W₂Cr₂N₃ (space group P3̄m1, No. 164) / r2SCAN meta-GGA / formation energy from the elements: -0.6 eV per atom
SrMnC₂O₆ (space group R3̄, No. 148) / PET-OMat, harmonic, on a structure that the potential relaxed and DFT didn't / frequency of the softest zone-centre optic mode with a machine-learning interatomic potential (negative when imaginary): 94 cm^-1 / ML-potential frequency of the top Gamma-point phonon excluding the LO shift: 1395 cm^-1 / minimum phonon frequency over cell-doubling q-points with a machine-learned interatomic potential (negative values denote imaginary frequencies): 40 cm^-1 / wavenumber of the largest imaginary mode from a machine-learned force field (written as negative, 0 if absent): 0 cm^-1 / maximum phonon frequency (machine-learning potential): 1486 cm^-1 / mean phonon frequency ⟨ω⟩ (MLIP): 511 cm^-1
Ag4P3 (space group P6/mmm) / r²SCAN+rVV10 / density ρ: 6.03 g/cm3 / ΔE vs. competing phases: 219 meV per atom / energy of cohesion: 3.14 eV per atom / D(E_F): 0.20 per eV per atom
AlScNiS₄ (space group P2/c, No. 13) / HSE06+D3 / V/N: 17 A^3/atom
GaSb₃O₆ (space group P2₁/m, No. 11) / r²SCAN+rVV10 / density ρ: 5.48 g/cm3 / energy of cohesion: 4.42 eV per atom
OsFeO₄ (space group P2/c, No. 13) / r2SCAN meta-GGA / modulus of elasticity in shear: 56 GPa / elastic modulus (E): 152 GPa
Nb₂N₃ (space group P4̄m2, No. 115) / r²SCAN+rVV10 / density ρ: 7.40 g/cm3 / energy of cohesion: 6.78 eV per atom / D(E_F): 0.23 per eV per atom
KCoPO4·H2O (space group Pc) / r²SCAN+U / V/N: 11 A^3/atom
Mo₂Ti (space group I4/mmm, No. 139) / the learned potential PET-MAD, at its own relaxed structure and not DFT's / volume V after geometry optimisation with a machine-learned force field: 15.97 A^3/atom / MLFF-predicted E_form after MLFF relaxation: -0.180 eV per atom / formation energy with respect to competing phases, with relaxations and energies from the same ML interatomic potential: -7 meV per atom
ScYSe₃ (space group Cmcm, No. 63), spin polarization neglected / r²SCAN+rVV10 / V/N: 23 A^3/atom
PtSrH₃(2 1 0) slab (space group Pm3̄m, No. 221) / r2SCAN meta-GGA / surface energy σ: 0.6 J m⁻²
Mn₃ScSi (space group Pnma, No. 62) / r2SCAN meta-GGA / density ρ: 4.98 g/cm3 / ΔE vs. competing phases: 40 meV per atom / energy of cohesion: 4.04 eV per atom / D(E_F): 0.63 per eV per atom